Calculated properties

Compound	Space group	System	Method	Result
Pb$_5$Si$_3$	Amm2, #38	-	GGA-PBEsol	lowest optical phonon at the zone centre (negative if imaginary) -27.76 cm⁻¹
Mg$_2$ZrN$_2$	P$\bar{3}$m1, #164	-3% strain applied along the [0001] axis	GGA-PBEsol	lowest optical phonon at the zone centre (negative if imaginary) 181.6 cm⁻¹
La$_4$Cu$_3$Ge	Pmm2, #25	+2.4% biaxial strain parallel to (001)	HSE	lowest optical phonon at the zone centre (negative if imaginary) 28.07 cm⁻¹
Ir2CuZn3	Cmmm	-	HSE	lowest optical phonon at the zone centre (negative if imaginary) 60.39 cm⁻¹
La$_3$ZnIn$_2$	P4/mmm, #123	+0.75% biaxial strain parallel to (001)	HSE	lowest optical phonon at the zone centre (negative if imaginary) 60.02 cm⁻¹
WInO$_4$	P2$_1$/c, #14	ε = -3.6% along [100], all other strain components zero	SevenNet-0 (machine-learned potential)	lowest optical phonon at the zone centre (negative if imaginary) -228.4 cm⁻¹
KCuSe	P6$_3$/mmc, #194	-	r²SCAN	lowest optical phonon at the zone centre (negative if imaginary) 45.52 cm⁻¹; mean lattice thermal conductivity at 300 K 3.100 W/(m K); lattice thermal conductivity across the c axis at 300 K 3.877 W/(m K); lattice thermal conductivity along the c axis at 300 K 1.547 W/(m K); mean lattice thermal conductivity at 300 K with a single isotope of each element 3.148 W/(m K)
ordered Ta$_{0.5}$Nb$_{0.5}$As$_{0.25}$P$_{0.75}$	Pmm2, #25	-	PET-OMat-S (machine-learned potential)	lowest optical phonon at the zone centre (negative if imaginary) 73.95 cm⁻¹
Ti$_6$P	P$\bar{3}$1m, #162	-	r²SCAN	lowest optical phonon at the zone centre (negative if imaginary) 50.21 cm⁻¹
LuBiO$_3$	R$\bar{3}$, #148	external pressure of 8 GPa	r²SCAN	lowest optical phonon at the zone centre (negative if imaginary) 117.4 cm⁻¹; mean electronic relative permittivity 5.318; long-wavelength refractive index (mean over directions) 2.306; birefringence (extraordinary less ordinary index) -0.017
Nb4Ir4Ga2BiSb	I-4	-	r²SCAN	lowest optical phonon at the zone centre (negative if imaginary) 91.26 cm⁻¹
BeZn2CdTe4	P-42m	on the lattice of BeMgZn2Te4	PET-OMat-S (machine-learned potential)	lowest optical phonon at the zone centre (negative if imaginary) 44.84 cm⁻¹
Sr2PdCu	R3m	-	r²SCAN	lowest optical phonon at the zone centre (negative if imaginary) 72.82 cm⁻¹
Nb$_{10}$ReNi	I4/mmm, #139	-	r²SCAN	lowest optical phonon at the zone centre (negative if imaginary) 70.26 cm⁻¹
TiNi$_2$Si$_2$	I4/mmm, #139	external pressure of 10 GPa	HSE	lowest optical phonon at the zone centre (negative if imaginary) 160.3 cm⁻¹
OsAlO$_4$	P2$_1$/c, #14	-	GGA-PBEsol	lowest optical phonon at the zone centre (negative if imaginary) 160.0 cm⁻¹
ZnTe	P4$_2$/mnm, #136	-	r²SCAN	lowest optical phonon at the zone centre (negative if imaginary) 12.72 cm⁻¹
Ti$_2$Ag	I4/mmm, #139	ε = -1.5% along [001], all other strain components zero	r²SCAN	lowest optical phonon at the zone centre (negative if imaginary) 135.7 cm⁻¹
Y$_2$SeH$_4$	R$\bar{3}$m, #166	in the Y$_2$SH$_4$ lattice	MACE-MPA-0 (machine-learned potential)	lowest optical phonon at the zone centre (negative if imaginary) 115.0 cm⁻¹
TiMoP$_2$	P$\bar{3}$m1, #164	-	MACE-MPA-0 (machine-learned potential)	lowest optical phonon at the zone centre (negative if imaginary) 192.7 cm⁻¹
HgZnSn2As4	I-4	on the lattice of HgZnSn2Sb4	PET-OMAD-S (machine-learned potential)	lowest optical phonon at the zone centre (negative if imaginary) 38.24 cm⁻¹
Rb$_2$AgAuTe$_2$	P$\bar{6}$m2, #187	-	N12	lowest optical phonon at the zone centre (negative if imaginary) 37.40 cm⁻¹
Na$_2$HgS$_2$	I4/mmm, #139	-	r²SCAN	lowest optical phonon at the zone centre (negative if imaginary) 21.54 cm⁻¹; mean electronic relative permittivity 3.721; long-wavelength refractive index (mean over directions) 1.929; birefringence (extraordinary less ordinary index) 0.472
NbRhPtCu	I$\bar{4}$m2, #119	-	SevenNet-0 (machine-learned potential)	lowest optical phonon at the zone centre (negative if imaginary) 83.49 cm⁻¹